{"compound": "amorphous Hf0.5Zr0.5O2/amorphous SiO2 heterostructure", "system": "model's only Hf atom bonded to five O in the amorphous Hf0.5Zr0.5O2 in a stack", "method": "PBEsol on HSE06 geometries", "remark": "atoms' shifts narrowly missed their lab check; one small model of the interface; the frozen core made Hf's shifts 21% too large in test molecules", "initial-state Hf 4f binding-energy shift (relative to the mean line inside the amorphous Hf0.5Zr0.5O2) [eV]": -0.06}
{"compound": "orthorhombic Hf0.5Zr0.5O2 capacitor with W(001) electrodes", "system": "model's only Hf atom bonded to six O and one W in the orthorhombic Hf0.5Zr0.5O2 in a stack", "method": "PBEsol on r²SCAN geometries", "remark": "atoms' shifts narrowly missed their lab check; one small model of the interface; the shift's zero is unsure by a few tenths of an eV; the frozen core made Hf's shifts 21% too large in test molecules", "initial-state Hf 4f binding-energy shift (relative to the mean line 3 to 5.5 Å from the metal in the orthorhombic Hf0.5Zr0.5O2) [eV]": -0.04}
{"compound": "amorphous HfO2 between Pt(111) electrodes", "system": "model's only Hf atom bonded to four O and one Pt in the amorphous HfO2 in a stack", "method": "PBEsol on r²SCAN geometries", "remark": "atoms' shifts narrowly missed their lab check; one small model of the interface; the stack has a lower, rebuilt form; the shift's zero is unsure by a few tenths of an eV; the frozen core made Hf's shifts 21% too large in test molecules", "initial-state Hf 4f binding-energy shift (relative to the mean line 3 to 5.5 Å from the metal in the amorphous HfO2) [eV]": -0.09}
{"compound": "monoclinic HfO2(010) between W(110) electrodes", "system": "model's only Hf atom bonded to five O and two W in the monoclinic HfO2(010) in a stack", "method": "PBEsol on r²SCAN geometries", "remark": "atoms' shifts narrowly missed their lab check; one small model of the interface; the shift's zero is unsure by a few tenths of an eV; the frozen core made Hf's shifts 21% too large in test molecules", "initial-state Hf 4f binding-energy shift (relative to the mean line 3 to 5.5 Å from the metal in the monoclinic HfO2(010)) [eV]": -0.26}